Simulation summary

r2SCAN+U predicts that a randomly substituted solid solution of LuV0.25Rh0.75O3 [Pnma, No. 62] has an enthalpy of mixing of -0.4 meV atom⁻¹, a symmetric Margules parameter W of -0.012 eV per shared site, a net spin magnetic moment per atom of 0.10 μB/atom, a density of 9.42 g/cm³ and a relative volume deviation from Vegard's law of 0.0 %.

r2SCAN with HSE06 band edges predicts that V_N in rhombohedral MgB9N [R-3m, No. 166] (in the growth that favours it most) (remark: further charges may be stable) has an E_form at the VBM (q = +1) of 0.53 eV and an E_form at the VBM (q = -1) of 5.38 eV.